Simulation summary

a-GaZnO (Ga:Zn = 2:1), Ga atom (bonded to 4 O at 1.81 to 1.87 Å) (the 4th highest in coupling of 4 such), sample 6, generated by quenching, no defect introduced; r2SCAN (remark: such values missed their lab check; a learned potential made the glass); quadrupole coupling C_Q of ⁷¹Ga -14.9 MHz; field-gradient asymmetry η 0.40
amorphous mixed oxide of indium, gallium and zinc in the atomic proportions 2:3:1, Ga atom (neighbours O at 1.80, 1.88 and 1.92 Å; H at 1.63 Å; nearest metal In at 2.97 Å; 1.63 Å from the defect) at interstitial H (charge -1; as H on metal; nearest metals Ga at 1.6 Å, In at 2.0 Å, Zn at 3.0 Å, Ga at 3.1 Å and In at 3.5 Å); r2SCAN (remark: such values missed their lab check; a learned potential made the glass; usually not the lowest form at this charge; includes a lasting rearrangement of the glass); quadrupole coupling C_Q of ⁷¹Ga 24.0 MHz; field-gradient asymmetry η 0.74
amorphous In-Ga oxide (In:Ga = 1:5), Ga atom (bonded to 5 O; 3.52 Å from the defect) at an O vacancy holding one H (charge -1; as H on metal; the missing O was bonded to 1 In and 2 Ga; nearest metals Ga at 1.7 Å, In at 1.8 Å, Ga at 2.2 Å, Ga at 3.2 Å and Ga at 3.3 Å); LAK on r2SCAN geometries (remark: such values missed their lab check; a learned potential made the glass; metals trap two of the electrons, and in HSE06 such forms are almost never as stable as charge +1); quadrupole coupling C_Q of ⁷¹Ga 17.4 MHz
amorphous Ga-Zn oxide (Ga:Zn = 5:1), Ga atom (bonded to 4 O; 3.76 Å from the defect) at interstitial H (charge -1; as a hydroxyl; nearest metals Ga at 2.4 Å, Ga at 2.5 Å, Ga at 2.6 Å, Ga at 2.6 Å and Ga at 2.9 Å); r2SCAN (remark: such values missed their lab check; a learned potential made the glass; metals trap two of the electrons; includes a lasting rearrangement of the glass); quadrupole coupling C_Q of ⁷¹Ga 16.0 MHz; field-gradient asymmetry η 0.79
a-GaZnO (Ga:Zn = 1:1), Ga atom (bonded to 4 O; 3.11 Å from the defect) at an O vacancy (charge +2; the missing O was bonded to 2 Ga and 1 Zn; nearest metals Zn at 2.5 Å, Ga at 2.9 Å, Ga at 2.9 Å, Zn at 2.9 Å and Ga at 3.1 Å); r2SCAN (remark: such values missed their lab check; a learned potential made the glass; includes a lasting rearrangement of the glass); quadrupole coupling C_Q of ⁷¹Ga 15.1 MHz; field-gradient asymmetry η 0.43
amorphous mixed oxide of indium, gallium and zinc in the atomic proportions 1:4:1, Ga atom (bonded to 4 O; to 6 O without the defect; 2.00 Å from the defect) at an O vacancy (charge 0; the missing O was bonded to 3 Ga; nearest metals Ga at 1.4 Å, Ga at 1.7 Å, Ga at 2.0 Å, Ga at 3.3 Å and Ga at 3.7 Å); HSE06 on r2SCAN geometries (remark: such values missed their lab check; a learned potential made the glass; includes a lasting rearrangement of the glass); quadrupole coupling C_Q of ⁷¹Ga -12.8 MHz
Ga₂O₃ (amorphous), Ga atom (bonded to 5 O at 1.86 to 2.04 Å), sample 7, generated by quenching, no defect introduced; HSE06 on r2SCAN geometries (remark: such values missed their lab check; a learned potential made the glass); quadrupole coupling C_Q of ⁷¹Ga -28.0 MHz
amorphous In-Ga oxide (In:Ga = 1:2), Ga atom (bonded to 4 O; 2.79 Å from the defect) at an O vacancy holding one H (charge +1; as H on metal; the missing O was bonded to 3 Ga; nearest metals Ga at 1.6 Å, Ga at 2.8 Å, Ga at 2.9 Å, In at 3.1 Å and Ga at 3.5 Å); HSE06 on r2SCAN geometries (remark: such values missed their lab check; a learned potential made the glass); quadrupole coupling C_Q of ⁷¹Ga 13.8 MHz
a-GaZnO (Ga:Zn = 1:2), Ga atom (bonded to 5 O at 1.84 to 2.14 Å), sample 5, generated by quenching, no defect introduced; HSE06 on r2SCAN geometries (remark: such values missed their lab check; a learned potential made the glass); quadrupole coupling C_Q of ⁷¹Ga -24.5 MHz